Computed values

According to DFT (LDA), rock-salt potassium iodide has a theoretical widest gap near the Fermi level of 3.815 eV and a theoretical gap between filled and empty levels of 3.815 eV. Experimentally, KI (Fm-3m) has a band gap of 6.2 eV (B1 (NaCl-type)).
According to DFT (PBEsol), AlB2-type molybdenum diboride(10$\bar{1}$1) (8.2 Å film) has a work function of 5.0 eV.
According to SevenNet-l3i5 (machine-learned potential), TiNbSi2 [Immm] has a volume of 15 Å³/atom.
According to WC, a two-dimensional structure of BiSbTeSe$_2$ (remark: doubtful: it includes the strain energy of another functional's geometry) has an energy of mixing from BiSbTe3 and BiSbSe3 as such sheets of 15.32 meV/atom.
At the DFT (LDA) level, scandium aluminate [R32, rhombohedral] shows a theoretical widest gap near the Fermi level of 4.216 eV and a theoretical gap between filled and empty levels of 4.216 eV.
At the PBE+D3(BJ) level, a neutral Ge-site vacancy in Ge$_2$CO$_2$ [I$\bar{4}$m2, tetragonal] (25-atom cell) shows a net spin moment of the cell of 2 μB and a largest spin moment on one atom of 0.582 μB.
At the DFT (PBEsol) level, HfTiN$_2$(110) [P4/mmm, tetragonal] (8.8 Å film) shows a density of states within about 0.2 eV of the Fermi level of 0.502 states/eV per atom.
According to MACE-MPA-0+D3(BJ) (machine-learned potential), a neutral Hf-on-Si antisite (site 2 of 2) in HfZrSi2O8 [I-4m2] (36-atom cell, from the pure elements) has a defect formation energy of 1.4 eV.
According to DFT (PBE), the (110) surface of CaGa2C2 [P2/m] (5.1 Å film) has a surface energy of 0.3 J/m2.
According to WC, RbO(100) [Immm, orthorhombic] (10.4 Å film) has an ionization energy of 2.1 eV.
According to optB88-vdW, SrZn$_2$As$_2$(11$\bar{2}$0) [P$\bar{3}$m1, trigonal] (4.3 Å film) (remark: doubtful: it includes the strain energy of another functional's geometry) has a surface energy of 0.7 J/m2.
At the hybrid DFT (HSE06) level, manganese disulfide [Pa$\bar{3}$, cubic] shows a largest spin moment on one atom of 1.128 μB. As measured, MnS2 (pyrite, Pa-3) has an ordered moment of 5 μB (for Mn).
At the DFT (PBEsol) level, a (010)-oriented film of TiMo (about 9 Å thick ({110} on the underlying cubic axes), with Cu for the outermost Ti) shows a work function of 4.3 eV.
At the DFT (PBEsol) level, the (11-20) surface of CdZnSSe [P3m1] (8.1 Å film) shows a surface energy of 0.4 J/m2.
At the DFT (PBE) level, CsCl-type ScRu(110) (13.4 Å film) (remark: doubtful: it includes the strain energy of another functional's geometry) shows a surface energy of 1.8 J/m2.
At the MACE-MPA-0 (machine-learned potential) level, Si at the Sb position (site 1 of 2) in GaAl$_4$As$_3$Sb$_2$ [Cm, monoclinic] (1 in 6) shows a substitution energy of 0.7 eV.
At the DFT (PBEsol) level, Pb3HgSeTe3 [Amm2] shows a bulk modulus of 31 GPa.
According to PBE0@PBE, paraguanajuatite (bismuth triselenide) has a theoretical smallest direct gap of 0.940 eV. In the lab, it shows a band gap of 0.27 eV (tetradymite, 298 K).
At the optB88-vdW level, Cl at the S position (site 2 of 3) in Sn$_2$S$_3$Te [P3m1, trigonal] (1 in 12) shows a substitution energy of -0.5 eV.
At the WC level, ScAlZnO4 [R3m] (remark: doubtful) shows a hole mass (harmonic mean over directions) of 1.775 m_e.
According to DFT (PBEsol), NiAg(11$\bar{2}$0) [P$\bar{6}$m2, hexagonal] (8.1 Å film) (remark: doubtful) has a net moment of 0.2 μB/atom.
At the PET-OMAD-S (machine-learned potential) level, HgTeWO$_6$ [P$\bar{4}$2$_1$m, tetragonal] shows a bulk modulus of 57 GPa.
According to LAK, silicon(111) (15.7 Å film, hydrogen-capped) has an ionization energy of 5.0 eV.
According to DFT (PBEsol), O at the S position in ThSiS [I4/mmm, tetragonal] (1 in 10) (remark: doubtful) has a density of states within about 0.4 eV of the Fermi level of 0.221 states/eV per atom.
According to PET-MAD-S 1.6 (machine-learned potential), B1 scandium mononitride(110) (6.4 Å film) has a surface energy of 2.8 J/m2.
At the PET-MAD-S 1.6 (machine-learned potential) level, In$_2$GaSb$_3$(010) [Imm2, orthorhombic] (13.5 Å film) shows a surface energy of 0.5 J/m2.
At the PET-OMat-S (machine-learned potential) level, neutral Kr at an interstitial site in LaCeCl$_6$ [P$\bar{6}$, hexagonal] (24-atom cell, from the pure elements) shows a defect formation energy of 1.5 eV.
According to DFT (PBEsol), gamma-cuprous chloride(110) (11.2 Å film) has an ionization energy of 5.4 eV.
At the DFT (LDA) level, Sn3CuO4 [P4mm] shows a density of states within about 0.4 eV of the Fermi level of 0.204 states/eV per atom.
According to DFT (r2SCAN), the (001) surface of Cd2P3I [C2/c] (7.4 Å film) (remark: doubtful: a missing or small moment may come from starting with too little spin, or none) has an electron affinity of 4.7 eV.
At the DFT (PBEsol) level, indium bismuthide [Immm, orthorhombic] shows an energy of formation of 0.0 eV/atom.
At the PBE+D3(BJ) level, Ga2SeS [P3m1] shows a volume of 23 Å³/atom.